Calculated properties

- In6PdSn2 (space group Amm2, orthorhombic): DFT (r2SCAN) mean Bader basin volume (Pd) 21.2 Å³, mean Bader basin volume (In) 24.0 Å³, mean Bader basin volume (Sn) 29.4 Å³
- CrTaZr (space group Imma, orthorhombic): DFT (r2SCAN) mean Bader basin volume (Zr) 16.0 Å³, mean Bader basin volume (Ta) 22.1 Å³, mean Bader basin volume (Cr) 17.0 Å³
- Cl8CuRbSb2 (space group P-1, triclinic): r2SCAN+rVV10 mean Bader basin volume (Rb) 27.4 Å³, mean Bader basin volume (Cu) 18.6 Å³, mean Bader basin volume (Sb) 21.7 Å³, mean Bader basin volume (Cl) 31.4 Å³
- PtRhTi2 (space group C2/m, monoclinic): DFT (r2SCAN) mean Bader basin volume (Ti) 9.7 Å³, mean Bader basin volume (Rh) 19.1 Å³, mean Bader basin volume (Pt) 21.6 Å³
- BO3Y (space group P-1, triclinic): DFT (r2SCAN) mean Bader basin volume (Y) 12.1 Å³, mean Bader basin volume (B) 1.5 Å³, mean Bader basin volume (O) 14.0 Å³
- AuC2STa4 (space group P-6m2, hexagonal): DFT (r2SCAN) mean Bader basin volume (Ta) 12.4 Å³, mean Bader basin volume (Au) 23.2 Å³, mean Bader basin volume (C) 11.3 Å³, mean Bader basin volume (S) 17.9 Å³
- PRhTe (space group P213, cubic): DFT (r2SCAN) mean Bader basin volume (Rh) 16.4 Å³, mean Bader basin volume (P) 17.0 Å³, mean Bader basin volume (Te) 22.4 Å³
- In2SiTe (space group I-42d, tetragonal): r2SCAN+rVV10 mean Bader basin volume (In) 26.6 Å³, mean Bader basin volume (Si) 28.7 Å³, mean Bader basin volume (Te) 44.0 Å³
- Co3GeSi2 (space group P6/mmm, hexagonal): DFT (r2SCAN) mean Bader basin volume (Co) 11.3 Å³, mean Bader basin volume (Ge) 16.3 Å³, mean Bader basin volume (Si) 12.6 Å³
- B2CoMnSc (space group I-4m2, tetragonal): DFT (r2SCAN) mean Bader basin volume (Sc) 9.4 Å³, mean Bader basin volume (Mn) 10.5 Å³, mean Bader basin volume (Co) 11.6 Å³, mean Bader basin volume (B) 10.6 Å³
- YRe4B4 (space group P42/nmc): DFT (r2SCAN) mean Bader basin volume (Y) 13.3 Å³, mean Bader basin volume (Re) 15.5 Å³, mean Bader basin volume (B) 8.4 Å³
- Rb2SrNb6Cl18 (space group R-3): r2SCAN+rVV10 mean Bader basin volume (Rb) 27.4 Å³, mean Bader basin volume (Sr) 18.8 Å³, mean Bader basin volume (Nb) 13.7 Å³, mean Bader basin volume (Cl) 27.7 Å³
- B7Cu3IO13 boracite: r2SCAN+U mean Bader basin volume (Cu) 10.0 Å³, mean Bader basin volume (B) 1.1 Å³, mean Bader basin volume (O) 11.1 Å³, mean Bader basin volume (I) 34.1 Å³
- AgTiF5 (space group Immm): DFT (r2SCAN) mean Bader basin volume (Ag) 20.2 Å³, mean Bader basin volume (Ti) 6.6 Å³, mean Bader basin volume (F) 15.7 Å³
- FeHfRhZr (space group F-43m, cubic): DFT (r2SCAN) mean Bader basin volume (Hf) 14.1 Å³, mean Bader basin volume (Zr) 13.7 Å³, mean Bader basin volume (Fe) 17.2 Å³, mean Bader basin volume (Rh) 22.5 Å³
- NS2Y3 (space group Immm, orthorhombic): DFT (r2SCAN) mean Bader basin volume (Y) 14.7 Å³, mean Bader basin volume (N) 18.3 Å³, mean Bader basin volume (S) 25.6 Å³
- GaZn4Zr5 (space group P4/mmm, tetragonal): DFT (r2SCAN) mean Bader basin volume (Zr) 16.9 Å³, mean Bader basin volume (Zn) 19.6 Å³, mean Bader basin volume (Ga) 21.7 Å³
- Tb2Co(SO4)2(TeO3)2 (space group P-1): r2SCAN+U mean Bader basin volume (Tb) 13.6 Å³, mean Bader basin volume (Co) 8.8 Å³, mean Bader basin volume (Te) 19.2 Å³, mean Bader basin volume (S) 3.5 Å³, mean Bader basin volume (O) 14.7 Å³
- CdZnO2 (space group P3m1): DFT (r2SCAN) mean Bader basin volume (Cd) 14.1 Å³, mean Bader basin volume (Zn) 11.0 Å³, mean Bader basin volume (O) 13.1 Å³
- C20H26Cl6N6O4Pu (space group P-1, triclinic): r2SCAN+rVV10 mean Bader basin volume (N) 13.3 Å³, mean Bader basin volume (H) 4.3 Å³, mean Bader basin volume (Pu) 15.7 Å³, mean Bader basin volume (C) 9.9 Å³, mean Bader basin volume (O) 18.8 Å³, mean Bader basin volume (Cl) 33.4 Å³
- Ca3Ge2PtSn3 (space group P-62m, hexagonal): DFT (r2SCAN) mean Bader basin volume (Ca) 14.4 Å³, mean Bader basin volume (Pt) 26.8 Å³, mean Bader basin volume (Sn) 27.0 Å³, mean Bader basin volume (Ge) 31.4 Å³
- I3RbTi (space group P1, triclinic): r2SCAN+U+rVV10 mean Bader basin volume (Rb) 31.7 Å³, mean Bader basin volume (Ti) 13.5 Å³, mean Bader basin volume (I) 49.8 Å³
- MnRu3 (space group P63/mmc, hexagonal): DFT (r2SCAN) mean Bader basin volume (Mn) 9.9 Å³, mean Bader basin volume (Ru) 14.7 Å³
- P3ScZr2 (space group Pnma, orthorhombic): DFT (r2SCAN) mean Bader basin volume (Sc) 10.5 Å³, mean Bader basin volume (Zr) 13.5 Å³, mean Bader basin volume (P) 24.6 Å³
- Fe6Ge3Sc2 (space group P-62m, hexagonal): DFT (r2SCAN) mean Bader basin volume (Sc) 11.4 Å³, mean Bader basin volume (Fe) 13.3 Å³, mean Bader basin volume (Ge) 20.7 Å³
- Ti2MoAl (space group Fm-3m): DFT (r2SCAN) mean Bader basin volume (Ti) 11.1 Å³, mean Bader basin volume (Mo) 23.8 Å³, mean Bader basin volume (Al) 17.5 Å³
- CuNi3Se4 (space group P-4m2, tetragonal): DFT (r2SCAN) mean Bader basin volume (Cu) 14.1 Å³, mean Bader basin volume (Ni) 13.5 Å³, mean Bader basin volume (Se) 24.5 Å³
- AsCsMn (space group P4/nmm, tetragonal): r2SCAN+rVV10 mean Bader basin volume (Cs) 36.7 Å³, mean Bader basin volume (Mn) 14.8 Å³, mean Bader basin volume (As) 33.1 Å³
- GaIn4Mg3 (space group C2/m, monoclinic): DFT (r2SCAN) mean Bader basin volume (Mg) 8.7 Å³, mean Bader basin volume (In) 33.0 Å³, mean Bader basin volume (Ga) 29.6 Å³
- Ag3F4Li (space group Pmn21, orthorhombic): DFT (r2SCAN) mean Bader basin volume (Li) 2.9 Å³, mean Bader basin volume (Ag) 19.5 Å³, mean Bader basin volume (F) 14.5 Å³
- Mg4Ni (space group I4/m, tetragonal): DFT (r2SCAN) mean Bader basin volume (Mg) 10.5 Å³, mean Bader basin volume (Ni) 51.1 Å³
- Ge4Ni6Y (space group P-6m2, hexagonal): DFT (r2SCAN) mean Bader basin volume (Y) 14.3 Å³, mean Bader basin volume (Ni) 12.3 Å³, mean Bader basin volume (Ge) 14.9 Å³